Computed values

DD-RSH-CAM gives C4F12S2 in P21/c a calculated minimum direct energy gap less the fundamental gap with the dielectric-dependent range-separated hybrid DD-RSH-CAM of 0.00 eV.

DD-RSH-CAM with spin-orbit coupling gives Ag4CdGe2S7 in Cc a calculated minimum direct energy gap less the fundamental gap with the dielectric-dependent range-separated hybrid DD-RSH-CAM of 0.08 eV.

DD-RSH-CAM with spin-orbit coupling gives Cd2O4Ti in Fd-3m a calculated minimum direct energy gap less the fundamental gap with the dielectric-dependent range-separated hybrid DD-RSH-CAM of 0.00 eV.

DD-RSH-CAM with spin-orbit coupling gives Bi2In4S9 in P21/m a calculated minimum direct energy gap less the fundamental gap with the dielectric-dependent range-separated hybrid DD-RSH-CAM of 0.06 eV.

DD-RSH-CAM with spin-orbit coupling gives O12WY6 in R-3 a calculated minimum direct energy gap less the fundamental gap with the dielectric-dependent range-separated hybrid DD-RSH-CAM of 0.07 eV.

DD-RSH-CAM with spin-orbit coupling gives hexagonal YGaO3 in P63cm a calculated minimum direct energy gap less the fundamental gap with the dielectric-dependent range-separated hybrid DD-RSH-CAM of 0.05 eV.

DD-RSH-CAM with spin-orbit coupling predicts that B2BaHfO6 in R-3c has a calculated minimum direct energy gap less the fundamental gap with the dielectric-dependent range-separated hybrid DD-RSH-CAM of 0.00 eV.

DD-RSH-CAM with spin-orbit coupling gives minium (O4Pb3) a calculated minimum direct energy gap less the fundamental gap with the dielectric-dependent range-separated hybrid DD-RSH-CAM of 0.03 eV.

DD-RSH-CAM with spin-orbit coupling predicts that Rh2O3 in R-3c has a calculated minimum direct energy gap less the fundamental gap with the dielectric-dependent range-separated hybrid DD-RSH-CAM of 0.18 eV.

DD-RSH-CAM with spin-orbit coupling gives ordered Cd0.2Zn0.8Te in P3m1 a calculated minimum direct energy gap less the fundamental gap with the dielectric-dependent range-separated hybrid DD-RSH-CAM of 0.00 eV.

DD-RSH-CAM with spin-orbit coupling gives CaO4Zn3 in Pm-3m a calculated minimum direct energy gap less the fundamental gap with the dielectric-dependent range-separated hybrid DD-RSH-CAM of 0.52 eV.

DD-RSH-CAM with spin-orbit coupling gives Ag2HgGeSe2S2 in Pc a calculated minimum direct energy gap less the fundamental gap with the dielectric-dependent range-separated hybrid DD-RSH-CAM of 0.00 eV.

DD-RSH-CAM with spin-orbit coupling predicts that GeSe4Zn2 in I-42m has a calculated minimum direct energy gap less the fundamental gap with the dielectric-dependent range-separated hybrid DD-RSH-CAM of 0.00 eV.

DD-RSH-CAM predicts that BaO5Tm2Zn in Pnma (remark: 4f levels left out) has a calculated minimum direct energy gap less the fundamental gap with the dielectric-dependent range-separated hybrid DD-RSH-CAM of 0.00 eV.

DD-RSH-CAM with spin-orbit coupling predicts that Ca2IP in R-3m has a calculated minimum direct energy gap less the fundamental gap with the dielectric-dependent range-separated hybrid DD-RSH-CAM of 0.37 eV.

DD-RSH-CAM with spin-orbit coupling predicts that CaSnSr in Pnma has a calculated minimum direct energy gap less the fundamental gap with the dielectric-dependent range-separated hybrid DD-RSH-CAM of 0.00 eV.

DD-RSH-CAM with spin-orbit coupling gives stannite-type Cu2GeS4Zn a calculated minimum direct energy gap less the fundamental gap with the dielectric-dependent range-separated hybrid DD-RSH-CAM of 0.00 eV.

DD-RSH-CAM with spin-orbit coupling gives Cd2SiO4 in Fddd a calculated minimum direct energy gap less the fundamental gap with the dielectric-dependent range-separated hybrid DD-RSH-CAM of 0.10 eV.

DD-RSH-CAM with spin-orbit coupling predicts that SSb2Se2 in Pnma has a calculated minimum direct energy gap less the fundamental gap with the dielectric-dependent range-separated hybrid DD-RSH-CAM of 0.11 eV.

DD-RSH-CAM gives Na2SiP2 in Ibam a calculated minimum direct energy gap less the fundamental gap with the dielectric-dependent range-separated hybrid DD-RSH-CAM of 0.46 eV.

DD-RSH-CAM with spin-orbit coupling gives HfO6Si2 in C2/c a calculated minimum direct energy gap less the fundamental gap with the dielectric-dependent range-separated hybrid DD-RSH-CAM of 0.00 eV.

DD-RSH-CAM with spin-orbit coupling predicts that Mg5CdS6 in C2/m has a calculated minimum direct energy gap less the fundamental gap with the dielectric-dependent range-separated hybrid DD-RSH-CAM of 0.01 eV.

DD-RSH-CAM with spin-orbit coupling predicts that Ba2O7SrTi2 in I4/mmm has a calculated minimum direct energy gap less the fundamental gap with the dielectric-dependent range-separated hybrid DD-RSH-CAM of 0.12 eV.

DD-RSH-CAM with spin-orbit coupling predicts that In7Te10 in R32 has a calculated minimum direct energy gap less the fundamental gap with the dielectric-dependent range-separated hybrid DD-RSH-CAM of 0.00 eV.